[r2SCAN] CuMg₂WO₆ (No. 1): E_coh with spin-orbit coupling = 5.44 eV atom⁻¹
[r2SCAN] Ag2MoTe4O12 (C2/c): calculated aV (lowest direct gap) = 2.85 eV, bulk modulus B = 37.9 GPa
[r2SCAN] CuCr4GeS8 (F-43m): ε2 at 0.5 eV excluding the intraband (Drude) term = 0.41, ε2 at 0.75 eV excluding the intraband (Drude) term = 1.9, ε2 at 1 eV excluding the intraband (Drude) term = 3.1, ε2 at 1.25 eV excluding the intraband (Drude) term = 5.5, ε2 at 1.5 eV excluding the intraband (Drude) term = 9.5, ε2 at 2 eV excluding the intraband (Drude) term = 6.4
[r2SCAN shifted to the HSE06 gap] Sr2GdSbO6 (P21/c): index of refraction at 589 nm almost perpendicular to the ab-plane = 1.92, real part of the refractive index for E ∥ b at 589 nm = 1.92, refractive index n at 7° from [100] (λ = 589 nm) = 1.93
[r2SCAN] Ti8PdZn3 (P4/mmm): nearest-neighbour Ti–Pd distance = 2.74 Å, nearest-neighbour Ti–Zn distance = 2.74 Å
[r2SCAN+U] CrB2O4 (C2/c): electron density-of-states effective mass = 2.3 m_0, effective conduction band density of states (300 K) = 8.6e+19 cm⁻³, energy difference from the first conduction band to the next with the same spin = 2.15 eV, mh = 6.8 m_0, hole DOS mass mdh = 11 m_0, valence band effective density of states Nv at 300 K = 9.1e+20 cm⁻³
[r2SCAN + SOC] YMn₆Sn₆ (No. 191): MAE density = -0.76 MJ/m³, magneto-crystalline anisotropy energy E_MCA = -0.20 meV per magnetic atom, spin magnetization = 0.95 T
[r2SCAN+rVV10] La₆As₂P₃Se (No. 12): unscreened Drude plasma energy = 2.87 eV, smallest eigenvalue of the unscreened plasma frequency tensor = 2.80 eV, first (lowest) plasmon energy = 0.87 eV, width of the transparent region above the plasmon frequency = 0.35 eV, solar absorptance αs (opaque) = 68 %, T_lum (film thickness 10 nm) = 49 %